Computed values

At the r2SCAN level, MnFeAl (Pmmm) shows a volume of 13.1 Å³/atom.